Simulation summary

GeH3SBr3 in Pc
functional: r2SCAN+rVV10
electron effective mass mn* (density of states): 0.45 m0
effective DOS Nc (T = 300 K): 7.5e+18 cm^-3
ΔE to next CB: 0.11 eV
mh*: 0.22 m0
hole DOS effective mass: 0.21 m0
VB effective density of states at 300 K: 2.4e+18 cm^-3